## ScZr7 (Immm)
r²SCAN results
resistivity at 300 K of a square wire 8 nm wide in r2SCAN, with any correction for spin-orbit coupling: 83.7 μΩ cm
Drude lifetime of the electrons at 300 K in r2SCAN, with any correction for spin-orbit coupling: 12.8 fs
phonon-limited resistivity at 77 K by Ziman's formula in r2SCAN, with any correction for spin-orbit coupling: 10.32 μΩ cm
plasma energy in r2SCAN, with any correction for spin-orbit coupling: 2.51 eV
rise of the phonon-limited resistivity with temperature at 300 K in r2SCAN, with any correction for spin-orbit coupling: 0.355 % per K
ratio of the highest to the lowest resistivity by direction in r2SCAN, with any correction for spin-orbit coupling: 1.26

## LaNiIn4 (Cmcm)
r²SCAN results
resistivity at 300 K of a square wire 8 nm wide in r2SCAN, with any correction for spin-orbit coupling: 36.2 μΩ cm
Drude lifetime of the electrons at 300 K in r2SCAN, with any correction for spin-orbit coupling: 12.4 fs
phonon-limited resistivity at 77 K by Ziman's formula in r2SCAN, with any correction for spin-orbit coupling: 4.72 μΩ cm
plasma energy in r2SCAN, with any correction for spin-orbit coupling: 4.12 eV
rise of the phonon-limited resistivity with temperature at 300 K in r2SCAN, with any correction for spin-orbit coupling: 0.345 % per K
ratio of the highest to the lowest resistivity by direction: 2.18

## La3Pd4 (R-3)
r²SCAN results
resistivity at 300 K of a square wire 8 nm wide in r2SCAN, with any correction for spin-orbit coupling: 71.8 μΩ cm
Drude lifetime of the electrons at 300 K in r2SCAN, with any correction for spin-orbit coupling: 8.3 fs
phonon-limited resistivity at 77 K by Ziman's formula in r2SCAN, with any correction for spin-orbit coupling: 20.23 μΩ cm
plasma energy in r2SCAN, with any correction for spin-orbit coupling: 2.55 eV
rise of the phonon-limited resistivity with temperature at 300 K in r2SCAN, with any correction for spin-orbit coupling: 0.341 % per K
ratio of the highest to the lowest resistivity by direction: 2.45

## Zr4Cu3 (I4/mmm)
r²SCAN results
resistivity at 300 K of a square wire 8 nm wide in r2SCAN, with any correction for spin-orbit coupling: 46.0 μΩ cm
Drude lifetime of the electrons at 300 K in r2SCAN, with any correction for spin-orbit coupling: 7.9 fs
phonon-limited resistivity at 77 K by Ziman's formula in r2SCAN, with any correction for spin-orbit coupling: 7.48 μΩ cm
plasma energy in r2SCAN, with any correction for spin-orbit coupling: 3.92 eV
rise of the phonon-limited resistivity with temperature at 300 K in r2SCAN, with any correction for spin-orbit coupling: 0.352 % per K
ratio of the highest to the lowest resistivity by direction in r2SCAN, with any correction for spin-orbit coupling: 1.73

## niobium indium carbide MAX phase (P6_3/mmc)
r²SCAN results
resistivity at 300 K of a square wire 8 nm wide in r2SCAN, with any correction for spin-orbit coupling: 32.8 μΩ cm
Drude lifetime of the electrons at 300 K in r2SCAN, with any correction for spin-orbit coupling: 11.3 fs
phonon-limited resistivity at 77 K by Ziman's formula in r2SCAN, with any correction for spin-orbit coupling: 2.84 μΩ cm
plasma energy in r2SCAN, with any correction for spin-orbit coupling: 4.24 eV
rise of the phonon-limited resistivity with temperature at 300 K in r2SCAN, with any correction for spin-orbit coupling: 0.402 % per K
ratio of the highest to the lowest resistivity by direction in r2SCAN, with any correction for spin-orbit coupling: 2.06

## ScZrN2 (P4/mmm)
r²SCAN results
resistivity at 300 K of a square wire 8 nm wide in r2SCAN, with any correction for spin-orbit coupling: 19.8 μΩ cm
Drude lifetime of the electrons at 300 K in r2SCAN, with any correction for spin-orbit coupling: 10.3 fs
phonon-limited resistivity at 77 K by Ziman's formula in r2SCAN, with any correction for spin-orbit coupling: 0.56 μΩ cm
plasma energy in r2SCAN, with any correction for spin-orbit coupling: 6.65 eV
rise of the phonon-limited resistivity with temperature at 300 K: 0.482 % per K
ratio of the highest to the lowest resistivity by direction in r2SCAN, with any correction for spin-orbit coupling: 1.09

## Ti2Cu (I4/mmm)
r²SCAN results
resistivity at 300 K of a square wire 8 nm wide in r2SCAN, with any correction for spin-orbit coupling: 44.5 μΩ cm
Drude lifetime of the electrons at 300 K in r2SCAN, with any correction for spin-orbit coupling: 14.5 fs
phonon-limited resistivity at 77 K by Ziman's formula in r2SCAN, with any correction for spin-orbit coupling: 4.19 μΩ cm
plasma energy in r2SCAN, with any correction for spin-orbit coupling: 3.55 eV
rise of the phonon-limited resistivity with temperature at 300 K in r2SCAN, with any correction for spin-orbit coupling: 0.366 % per K
ratio of the highest to the lowest resistivity by direction in r2SCAN, with any correction for spin-orbit coupling: 1.13

## La3YO (Pm-3m)
r²SCAN results
resistivity at 300 K of a square wire 8 nm wide in r2SCAN, with any correction for spin-orbit coupling: 56.0 μΩ cm
Drude lifetime of the electrons at 300 K in r2SCAN, with any correction for spin-orbit coupling: 8.0 fs
phonon-limited resistivity at 77 K by Ziman's formula in r2SCAN, with any correction for spin-orbit coupling: 7.81 μΩ cm
plasma energy in r2SCAN, with any correction for spin-orbit coupling: 4.02 eV
rise of the phonon-limited resistivity with temperature at 300 K: 0.346 % per K
ratio of the highest to the lowest resistivity by direction in r2SCAN, with any correction for spin-orbit coupling: 1.00

## MAX-phase Ti2AlN
r²SCAN results
resistivity at 300 K of a square wire 8 nm wide in r2SCAN, with any correction for spin-orbit coupling: 29.0 μΩ cm
Drude lifetime of the electrons at 300 K: 17.6 fs
phonon-limited resistivity at 77 K by Ziman's formula in r2SCAN, with any correction for spin-orbit coupling: 0.95 μΩ cm
plasma energy in r2SCAN: 3.94 eV
rise of the phonon-limited resistivity with temperature at 300 K in r2SCAN, with any correction for spin-orbit coupling: 0.456 % per K
ratio of the highest to the lowest resistivity by direction in r2SCAN, with any correction for spin-orbit coupling: 1.51

## Zr4Zn2O (C2/m)
r²SCAN results
resistivity at 300 K of a square wire 8 nm wide in r2SCAN, with any correction for spin-orbit coupling: 54.6 μΩ cm
Drude lifetime of the electrons at 300 K in r2SCAN, with any correction for spin-orbit coupling: 4.4 fs
phonon-limited resistivity at 77 K by Ziman's formula in r2SCAN, with any correction for spin-orbit coupling: 14.38 μΩ cm
plasma energy in r2SCAN, with any correction for spin-orbit coupling: 3.64 eV
rise of the phonon-limited resistivity with temperature at 300 K in r2SCAN, with any correction for spin-orbit coupling: 0.360 % per K
ratio of the highest to the lowest resistivity by direction in r2SCAN, with any correction for spin-orbit coupling: 3.25

## Y6CN2 (C2/m)
r²SCAN results
resistivity at 300 K of a square wire 8 nm wide in r2SCAN, with any correction for spin-orbit coupling: 46.9 μΩ cm
Drude lifetime of the electrons at 300 K in r2SCAN, with any correction for spin-orbit coupling: 12.8 fs
phonon-limited resistivity at 77 K by Ziman's formula in r2SCAN, with any correction for spin-orbit coupling: 5.69 μΩ cm
plasma energy in r2SCAN, with any correction for spin-orbit coupling: 2.77 eV
rise of the phonon-limited resistivity with temperature at 300 K: 0.398 % per K
ratio of the highest to the lowest resistivity by direction in r2SCAN, with any correction for spin-orbit coupling: 4.75

## BaMg9Cd2 (I4_1/amd)
r²SCAN results
resistivity at 300 K of a square wire 8 nm wide in r2SCAN, with any correction for spin-orbit coupling: 55.9 μΩ cm
Drude lifetime of the electrons at 300 K: 19.2 fs
phonon-limited resistivity at 77 K by Ziman's formula in r2SCAN, with any correction for spin-orbit coupling: 4.56 μΩ cm
plasma energy in r2SCAN: 2.97 eV
rise of the phonon-limited resistivity with temperature at 300 K in r2SCAN, with any correction for spin-orbit coupling: 0.364 % per K
ratio of the highest to the lowest resistivity by direction in r2SCAN, with any correction for spin-orbit coupling: 1.18

## Ti4N5 (C2/m), spin-orbit: if heavy
r²SCAN results
resistivity at 300 K of a square wire 8 nm wide in r2SCAN, with any correction for spin-orbit coupling: 61.1 μΩ cm

## Sc2MgSi2 (P4/mbm)
r²SCAN results
resistivity at 300 K of a square wire 8 nm wide in r2SCAN, with any correction for spin-orbit coupling: 35.2 μΩ cm
Drude lifetime of the electrons at 300 K in r2SCAN, with any correction for spin-orbit coupling: 21.3 fs
phonon-limited resistivity at 77 K by Ziman's formula: 2.60 μΩ cm
plasma energy in r2SCAN, with any correction for spin-orbit coupling: 2.80 eV
rise of the phonon-limited resistivity with temperature at 300 K in r2SCAN, with any correction for spin-orbit coupling: 0.402 % per K
ratio of the highest to the lowest resistivity by direction in r2SCAN, with any correction for spin-orbit coupling: 1.66

## Ca2ScO3 (Immm)
r²SCAN results
resistivity at 300 K of a square wire 8 nm wide in r2SCAN, with any correction for spin-orbit coupling: 38.5 μΩ cm
Drude lifetime of the electrons at 300 K: 11.5 fs
phonon-limited resistivity at 77 K by Ziman's formula in r2SCAN, with any correction for spin-orbit coupling: 1.28 μΩ cm
plasma energy in r2SCAN: 4.23 eV
rise of the phonon-limited resistivity with temperature at 300 K in r2SCAN, with any correction for spin-orbit coupling: 0.442 % per K
ratio of the highest to the lowest resistivity by direction in r2SCAN, with any correction for spin-orbit coupling: 1.17

## γ-MoNi3
r²SCAN results
resistivity at 300 K of a square wire 8 nm wide in r2SCAN, with any correction for spin-orbit coupling: 13.4 μΩ cm
Drude lifetime of the electrons at 300 K in r2SCAN, with any correction for spin-orbit coupling: 14.7 fs
phonon-limited resistivity at 77 K by Ziman's formula in r2SCAN, with any correction for spin-orbit coupling: 2.45 μΩ cm
plasma energy in r2SCAN, with any correction for spin-orbit coupling: 3.93 eV
rise of the phonon-limited resistivity with temperature at 300 K: 0.380 % per K
ratio of the highest to the lowest resistivity by direction in r2SCAN, with any correction for spin-orbit coupling: 6.20